Calculations on a Ga atom (bonded to 4 O; 4.00 Å from the defect) at an O vacancy holding one H (charge +1; as H on metal; the missing O was bonded to 1 In and 2 Zn; nearest metals Zn at 1.8 Å, Zn at 1.9 Å, In at 2.8 Å, Zn at 2.8 Å and Zn at 3.3 Å) in amorphous oxide with a metal composition of In:Ga:Zn = 1:1:2 with r²SCAN (remark: such values missed their lab check; a learned potential made the glass; the sign means little, as η is near 1) yield a nuclear quadrupole coupling constant C_Q of ⁷¹Ga of 17.3 MHz and an asymmetry parameter η of the electric field gradient tensor of 0.95.
With r²SCAN, we obtain for a Ga atom (bonded to 4 O; 2.23 Å from the defect) at interstitial H (charge -1; as H on metal; nearest metals In at 1.8 Å, Ga at 2.2 Å, Ga at 2.7 Å, Zn at 3.1 Å and In at 3.1 Å) in amorphous oxide with a metal composition of In:Ga:Zn = 1:2:1 (remark: such values missed their lab check; a learned potential made the glass; usually not the lowest form at this charge) a nuclear quadrupole coupling constant C_Q of ⁷¹Ga of 17.4 MHz and an asymmetry parameter η of the electric field gradient tensor of 0.49.
With LAK on r²SCAN geometries, we obtain for a Ga atom (bonded to 4 O; 3.03 Å from the defect) at interstitial H (charge -1; as H on metal; nearest metals In at 1.8 Å, Zn at 2.0 Å, Ga at 2.9 Å, Ga at 3.0 Å and Ga at 3.2 Å) in InGaZnO₄ in the amorphous phase (remark: such values missed their lab check; a learned potential made the glass; usually not the lowest form at this charge; includes a lasting rearrangement of the glass) a nuclear quadrupole coupling constant C_Q of ⁷¹Ga of -13.0 MHz.
Calculations on a Ga atom (bonded to 5 O at 1.90 to 2.11 Å) in Ga₂O₃ in the amorphous phase (defect-free, melt-quenched sample 4) with HSE06 on r²SCAN geometries (remark: such values missed their lab check; a learned potential made the glass; the sign means little, as η is near 1) yield a nuclear quadrupole coupling constant C_Q of ⁷¹Ga of -20.0 MHz.
With LAK on r²SCAN geometries, we obtain for a Ga atom (bonded to 5 O at 1.88 to 2.02 Å) (the lower in coupling of 2 such) in indium gallium oxide (amorphous, 1 In per 5 Ga) (defect-free, melt-quenched sample 2) (remark: such values missed their lab check; a learned potential made the glass; the sign means little, as η is near 1) a nuclear quadrupole coupling constant C_Q of ⁷¹Ga of -17.6 MHz.
With LAK on r²SCAN geometries, we obtain for a Ga atom (bonded to 5 O at 1.87 to 1.99 Å) in gallium zinc oxide (amorphous, 5 Ga per 1 Zn) (defect-free, melt-quenched sample 2) (remark: such values missed their lab check; a learned potential made the glass) a nuclear quadrupole coupling constant C_Q of ⁷¹Ga of -14.0 MHz.
With LAK on r²SCAN geometries, we obtain for a Ga atom (bonded to 4 O; 3.80 Å from the defect) at an O vacancy holding two H (charge 0; as two H on metals; the missing O was bonded to 3 In and 1 Ga; nearest metals Ga at 1.9 Å, In at 2.2 Å, In at 2.3 Å, In at 2.5 Å and In at 3.4 Å) in indium gallium oxide (amorphous, 2 In per 1 Ga) (remark: such values missed their lab check; a learned potential made the glass) a nuclear quadrupole coupling constant C_Q of ⁷¹Ga of 19.6 MHz.
Calculations on a Ga atom (bonded to 4 O at 1.84 to 1.89 Å) (the lower in coupling of 2 such) in amorphous oxide with a metal composition of In:Ga:Zn = 2:2:1 (defect-free, melt-quenched sample 4) with r²SCAN with semicore states (remark: such values missed their lab check; a learned potential made the glass; the sign means little, as η is near 1) yield a nuclear quadrupole coupling constant C_Q of ⁷¹Ga of -18.7 MHz.
Calculations on a Ga atom (bonded to 5 O; to 4 O without the defect; 3.90 Å from the defect) at an O vacancy holding one H (charge +1; as H on metal; the missing O was bonded to 3 Ga; nearest metals Ga at 1.7 Å, Ga at 2.0 Å, Ga at 2.2 Å, Ga at 3.5 Å and Ga at 3.5 Å) in amorphous In-Ga-Zn oxide (In:Ga:Zn = 1:3:2) with HSE06 on r²SCAN geometries (remark: such values missed their lab check; a learned potential made the glass; the sign means little, as η is near 1) yield a nuclear quadrupole coupling constant C_Q of ⁷¹Ga of 25.7 MHz.
With LAK on r²SCAN geometries, we obtain for a Ga atom (bonded to 4 O at 1.81 to 1.88 Å) (the lower in coupling of 2 such) in amorphous oxide with a metal composition of In:Ga:Zn = 3:1:2 (defect-free, melt-quenched sample 4) (remark: such values missed their lab check; a learned potential made the glass) a nuclear quadrupole coupling constant C_Q of ⁷¹Ga of 13.3 MHz.
Calculations on a Ga atom (bonded to 4 O; to 5 O without the defect; 2.21 Å from the defect) at an O vacancy (charge +2; the missing O was bonded to 1 In, 2 Ga and 1 Zn; nearest metals In at 2.2 Å, Ga at 2.2 Å, Ga at 2.4 Å, Zn at 3.1 Å and Ga at 3.2 Å) in amorphous oxide with a metal composition of In:Ga:Zn = 4:2:3 with HSE06 on r²SCAN geometries (remark: such values missed their lab check; a learned potential made the glass; the structure isn't a minimum in HSE06) yield a nuclear quadrupole coupling constant C_Q of ⁷¹Ga of -25.8 MHz.
Calculations on a Ga atom (neighbours O at 1.91, 1.92, 2.11 and 2.17 Å; H at 1.54 Å; nearest metal Ga at 2.83 Å; 1.54 Å from the defect) at an O vacancy holding one H (charge -1; as H on metal; the missing O was bonded to 3 Ga; nearest metals Ga at 1.4 Å, Ga at 1.6 Å, Ga at 2.2 Å, Ga at 3.4 Å and Zn at 3.4 Å) in gallium zinc oxide (amorphous, 2 Ga per 1 Zn) with LAK on r²SCAN geometries (remark: such values missed their lab check; a learned potential made the glass; metals trap two of the electrons, and in HSE06 such forms are almost never as stable as charge +1; the sign means little, as η is near 1) yield a nuclear quadrupole coupling constant C_Q of ⁷¹Ga of 39.9 MHz and an asymmetry parameter η of the electric field gradient tensor of 0.98.
With HSE06 on r²SCAN geometries, we obtain for a Ga atom (bonded to 4 O at 1.81 to 1.93 Å) in gallium zinc oxide (amorphous, 1 Ga per 5 Zn) (defect-free, melt-quenched sample 2) (remark: such values missed their lab check; a learned potential made the glass) a nuclear quadrupole coupling constant C_Q of ⁷¹Ga of -16.1 MHz.
With LAK on r²SCAN geometries, we obtain for a Ga atom (bonded to 4 O at 1.84 to 1.85 Å) in indium gallium oxide (amorphous, 1 In per 1 Ga) (defect-free, melt-quenched sample 4) (remark: such values missed their lab check; a learned potential made the glass) a nuclear quadrupole coupling constant C_Q of ⁷¹Ga of -9.4 MHz.
With LAK on r²SCAN geometries, we obtain for a Ga atom (bonded to 5 O; to 6 O without the defect; 2.27 Å from the defect) at an O vacancy (charge +2; the missing O was bonded to 1 In and 2 Ga; nearest metals Ga at 2.1 Å, Ga at 2.3 Å, Ga at 2.5 Å, In at 2.9 Å and Ga at 2.9 Å) in amorphous oxide with a metal composition of In:Ga:Zn = 1:4:1 (remark: such values missed their lab check; a learned potential made the glass) a nuclear quadrupole coupling constant C_Q of ⁷¹Ga of 7.9 MHz.
With LAK on r²SCAN geometries, we obtain for a Ga atom (neighbours O at 1.85, 1.91 and 1.91 Å; H at 1.60 Å; nearest metal Zn at 2.84 Å; 1.6 Å from the defect) at an O vacancy holding one H (charge +1; as H on metal; the missing O was bonded to 1 Ga and 3 Zn; nearest metals Ga at 1.7 Å, Zn at 2.1 Å, Zn at 2.4 Å, Zn at 2.8 Å and Zn at 3.3 Å) in amorphous In-Ga-Zn oxide (In:Ga:Zn = 1:3:6) (remark: such values missed their lab check; a learned potential made the glass) a nuclear quadrupole coupling constant C_Q of ⁷¹Ga of -11.2 MHz and an asymmetry parameter η of the electric field gradient tensor of 0.37.